| compound | symmetry | functional | remark | result |
|---|---|---|---|---|
| Be2BaSb2 | No. 139 | MACE-MPA-0 (machine-learned potential) | - | elastic tensor component C44 3.04 GPa; Poisson's ratio (Hill) 0.415 |
| In6GaP7 | R3m | PET-MAD-S 1.6 (machine-learned potential) | - | elastic tensor component C44 27.56 GPa; Poisson's ratio (Hill) 0.293; empirically predicted hardness HV 4.766 GPa; polycrystalline P-wave velocity 4.824 km/s; vt (polycrystal) 2.608 km/s; Debye temperature (elastic) 296.6 K |
| BiRbSTe | No. 160 | PET-OMAD-S (machine-learned potential) | - | elastic tensor component C44 20.46 GPa; Poisson's ratio (Hill) 0.260; polycrystalline P-wave velocity 3.072 km/s; vt (polycrystal) 1.749 km/s; Debye temperature (elastic) 181.0 K |
| Zn4S2SeTe | No. 160 | PET-MAD-S 1.6 (machine-learned potential) | - | elastic tensor component C44 27.52 GPa; Poisson's ratio (Hill) 0.288; polycrystalline P-wave velocity 4.585 km/s; vt (polycrystal) 2.502 km/s; Debye temperature (elastic) 294.4 K |
| NbMoO4 | No. 113 | CHGNet 0.3.0 (machine-learned potential) | doubtful: it relaxed to a cell whose proportions differ from the given one's by over 8% | elastic tensor component C44 41.05 GPa; Poisson's ratio (Hill) 0.389; polycrystalline P-wave velocity 6.564 km/s; vt (polycrystal) 2.803 km/s; Debye temperature (elastic) 406.1 K |
| Al2In2AsSb3 | No. 156 | DFT-PBEsol | - | elastic tensor component C44 19.88 GPa; Poisson's ratio (Hill) 0.293; empirically predicted hardness HV 3.676 GPa; polycrystalline P-wave velocity 4.085 km/s; vt (polycrystal) 2.211 km/s; Debye temperature (elastic) 236.0 K |
| Nb2TiSi2 | No. 127 | PET-MAD-S 1.6 (machine-learned potential) | - | elastic tensor component C44 113.0 GPa; Poisson's ratio (Hill) 0.216; polycrystalline P-wave velocity 7.066 km/s; vt (polycrystal) 4.253 km/s; Debye temperature (elastic) 560.4 K |
| Ti2WC2Si | P63mc | PET-OMAD-S (machine-learned potential) | - | elastic tensor component C44 174.2 GPa; Poisson's ratio (Hill) 0.254; polycrystalline P-wave velocity 6.803 km/s; vt (polycrystal) 3.907 km/s; Debye temperature (elastic) 569.6 K |
| TaRuCoAl | P4mm | PET-OMat-S (machine-learned potential) | - | elastic tensor component C44 85.93 GPa; Poisson's ratio (Hill) 0.317; polycrystalline P-wave velocity 5.348 km/s; vt (polycrystal) 2.766 km/s; Debye temperature (elastic) 381.8 K |
| Cd5ZnSe3Te3 | P3m1 | PET-MAD-S 1.6+D3(BJ) (machine-learned potential) | - | elastic tensor component C44 11.30 GPa; Poisson's ratio (Hill) 0.354; polycrystalline P-wave velocity 3.377 km/s; vt (polycrystal) 1.607 km/s; Debye temperature (elastic) 172.6 K |
| PbZnCuAgSe4 | No. 82 | PET-OMat-S (machine-learned potential) | - | elastic tensor component C44 21.29 GPa; Poisson's ratio (Hill) 0.363; polycrystalline P-wave velocity 3.356 km/s; vt (polycrystal) 1.555 km/s; Debye temperature (elastic) 175.5 K |
| TaWVO6 | No. 102 | PET-OMat-S (machine-learned potential) | not the ground state | elastic tensor component C44 81.05 GPa; Poisson's ratio (Hill) 0.291; polycrystalline P-wave velocity 6.008 km/s; vt (polycrystal) 3.259 km/s; Debye temperature (elastic) 473.8 K |
| Al2ZnY3 | No. 123 | PET-MAD-S 1.6 (machine-learned potential) | - | elastic tensor component C44 53.33 GPa; Poisson's ratio (Hill) 0.249; polycrystalline P-wave velocity 4.929 km/s; vt (polycrystal) 2.849 km/s; Debye temperature (elastic) 330.1 K |
| InAuAg2 | No. 123 | PET-OMAD-S (machine-learned potential) | - | elastic tensor component C44 24.90 GPa; Poisson's ratio (Hill) 0.394 |
| AuRhMg4 | No. 123 | PET-OMAD-S (machine-learned potential) | - | elastic tensor component C44 60.38 GPa; Poisson's ratio (Hill) 0.274; polycrystalline P-wave velocity 4.245 km/s; vt (polycrystal) 2.368 km/s; Debye temperature (elastic) 302.5 K |
| Th3P4 | R-3m | DFT-PBEsol | - | elastic tensor component C44 54.21 GPa; Poisson's ratio (Hill) 0.360; polycrystalline P-wave velocity 3.665 km/s; vt (polycrystal) 1.715 km/s; Debye temperature (elastic) 198.8 K |
| InTl2LuCl6 | No. 146 | PET-OMat-S (machine-learned potential) | - | elastic tensor component C44 5.52 GPa; Poisson's ratio (Hill) 0.372; polycrystalline P-wave velocity 2.135 km/s; vt (polycrystal) 0.964 km/s; Debye temperature (elastic) 99.37 K |
| Sn9Si | R3m | PET-OMat-S (machine-learned potential) | - | elastic tensor component C44 18.28 GPa; Poisson's ratio (Hill) 0.266; empirically predicted hardness HV 3.101 GPa; polycrystalline P-wave velocity 3.519 km/s; vt (polycrystal) 1.988 km/s; Debye temperature (elastic) 201.2 K |
| TiIrAgGa | F-43m | DFT-PBEsol | - | elastic tensor component C44 70.32 GPa; unscreened plasma energy averaged over polarisation directions 3.803 eV; mean ρ0 × λ over crystal directions 11.05 10⁻¹⁶ Ω m²; Poisson's ratio (Hill) 0.437 |
| Mg2NiRh | No. 123 | MACE-MPA-0 (machine-learned potential) | - | elastic tensor component C44 70.72 GPa; Poisson's ratio (Hill) 0.294; polycrystalline P-wave velocity 5.188 km/s; vt (polycrystal) 2.800 km/s; Debye temperature (elastic) 379.2 K |
| GaCu3S4 | No. 121 | MACE-MPA-0 (machine-learned potential) | - | elastic tensor component C44 39.34 GPa; Poisson's ratio (Hill) 0.340; polycrystalline P-wave velocity 4.976 km/s; vt (polycrystal) 2.452 km/s; Debye temperature (elastic) 309.5 K |
| Ru3W2Ta4 | No. 164 | PET-MAD-S 1.6 (machine-learned potential) | - | elastic tensor component C44 86.46 GPa; Poisson's ratio (Hill) 0.312; polycrystalline P-wave velocity 4.510 km/s; vt (polycrystal) 2.357 km/s; Debye temperature (elastic) 311.6 K |
| AgNi2Cu3 | P6/mmm | DFT-HSE06 | - | elastic tensor component C44 48.51 GPa; Poisson's ratio (Hill) 0.303; polycrystalline P-wave velocity 4.782 km/s; vt (polycrystal) 2.543 km/s; Debye temperature (elastic) 357.3 K |
| SnY2N | No. 166 | SevenNet-l3i5 (machine-learned potential) | - | elastic tensor component C44 49.32 GPa; Poisson's ratio (Hill) 0.320; polycrystalline P-wave velocity 5.107 km/s; vt (polycrystal) 2.630 km/s; Debye temperature (elastic) 318.3 K |
| Mg3HgS4 | P-43m | vdW-DF-cx | - | elastic tensor component C44 24.94 GPa; Poisson's ratio (Hill) 0.364; polycrystalline P-wave velocity 4.708 km/s; vt (polycrystal) 2.179 km/s; Debye temperature (elastic) 253.8 K |
| Ga3CuAgLa | No. 187 | PET-MAD-S 1.6 (machine-learned potential) | - | elastic tensor component C44 34.92 GPa; Poisson's ratio (Hill) 0.282; polycrystalline P-wave velocity 3.876 km/s; vt (polycrystal) 2.136 km/s; Debye temperature (elastic) 267.8 K |
| HfNaS2 | No. 166 | PET-MAD-S 1.6 (machine-learned potential) | - | elastic tensor component C44 37.39 GPa; Poisson's ratio (Hill) 0.245; polycrystalline P-wave velocity 4.444 km/s; vt (polycrystal) 2.583 km/s; Debye temperature (elastic) 318.1 K |
| AgPd2Sb | No. 225 | GAM | - | elastic tensor component C44 68.00 GPa; Poisson's ratio (Hill) 0.344 |
| BaGeSb | No. 187 | PET-MAD-S 1.6 (machine-learned potential) | - | elastic tensor component C44 19.34 GPa; Poisson's ratio (Hill) 0.348; polycrystalline P-wave velocity 3.179 km/s; vt (polycrystal) 1.536 km/s; Debye temperature (elastic) 160.6 K |
| YAu5 | P-62m | PET-OMat-S (machine-learned potential) | - | elastic tensor component C44 7.21 GPa; Poisson's ratio (Hill) 0.434; polycrystalline P-wave velocity 2.863 km/s; vt (polycrystal) 0.974 km/s; Debye temperature (elastic) 122.6 K |
| AlIn5Sb5As | No. 156 | DFT-PBEsol | - | elastic tensor component C44 19.64 GPa; Poisson's ratio (Hill) 0.294; empirically predicted hardness HV 3.309 GPa; polycrystalline P-wave velocity 3.710 km/s; vt (polycrystal) 2.004 km/s; Debye temperature (elastic) 208.5 K |
| ZrNiF6 | No. 148 | DFT-PBEsol | - | elastic tensor component C44 16.81 GPa; highest spin magnetic moment among all atomic sites 1.710 μB; Poisson's ratio (Hill) -0.153; polycrystalline P-wave velocity 3.003 km/s; vt (polycrystal) 2.260 km/s; Debye temperature (elastic) 290.0 K |